Simulation summary

Within r2SCAN+rVV10, Zr2SbSe6 (C2/m) is found to have an average atomic basin volume of zirconium from Bader analysis of 13.4 Å^3, an average atomic basin volume of antimony from Bader analysis of 19.3 Å^3 and an average atomic basin volume of selenium from Bader analysis of 32.3 Å^3.